{"formula": "Pt3Se4Te2", "sg": "C2/m, No. 12", "case": "(010) surface, 5.8 Å film", "xc": "PET-OMAD-S (machine-learned potential)", "surface formation energy [J m⁻²]": 0.86}
{"formula": "CoNi2Si6", "sg": "Immm, No. 71", "case": "Cu at the Si position (Cu_Si) (next to 2 Co and 2 Ni), 1 in 24", "xc": "DFT-r2SCAN", "substitution energy E_sub [eV]": 0.83}
{"formula": "ScTaGe2Te2", "sg": "P4mm, No. 99", "case": "neutral Te-on-Ge antisite defect (Te_Ge), 24-atom cell, from the pure elements", "xc": "DFT (LDA)", "remark": "doubtful: it includes the strain energy of another functional's geometry", "formation energy E_f [eV]": 0.70}
{"formula": "NiRh2Te4", "sg": "Cm, No. 8", "xc": "DFT-PBEsol", "average DOS within approximately ±0.4 eV of the Fermi level [states/eV per atom]": 0.613, "E_mix (ref. Rh3Te4 and Ni3Te4, both C2/m) [meV/atom]": 0.497}
{"formula": "ordered Mg0.2Hg0.8Te", "sg": "I-4m2, No. 119", "case": "(100) surface, 9.2 Å film", "xc": "DFT-PBE", "ionisation energy [eV]": 5.08}
{"formula": "vanadium(III) oxychloride", "case": "neutral O monovacancy (v_O) in a sheet, 24-atom cell", "xc": "DFT-PBEsol", "average DOS within approximately ±0.4 eV of the Fermi level [states/eV per atom]": 0.792, "spin polarisation in the vicinity of the Fermi level [%]": 88.96, "M_tot per cell [μ_B]": 16, "largest on-site spin moment [μ_B]": 1.534}
{"formula": "HfZrCN", "sg": "R3m", "xc": "MACE-MPA-0 (machine-learned potential)", "mean atomic volume [Å3/atom]": 12.3}
{"formula": "CsRbPb2Cl3IBr2", "sg": "Pmm2", "xc": "DFT-r2SCAN", "hole effective mass (harmonic mean over directions) [mₑ]": 0.209}
{"formula": "TiVS2", "case": "(010) thin film, about 12 Å thick (on the ordered crystal's own axes), with Zr for the outermost Ti", "xc": "rVV10", "average DOS within approximately ±0.2 eV of the Fermi level [states/eV per atom]": 0.662}
{"formula": "Ga6P5As", "sg": "R3, No. 146", "case": "Pb at the Ga position (Pb_Ga) (site 3 of 4), 1 in 12", "xc": "PW91", "remark": "doubtful: it includes the strain energy of another functional's geometry", "substitution energy E_sub [eV]": 2.04}
{"formula": "InGa2As3", "sg": "I-4m2, No. 119", "case": "(100) surface, 4.2 Å film", "xc": "DFT-PBE", "ionisation energy [eV]": 5.09}
{"formula": "SrPbZrTiO6", "sg": "Pm, No. 6", "xc": "DFT-r2SCAN", "remark": "doubtful", "conduction-band effective mass [mₑ]": 1.05}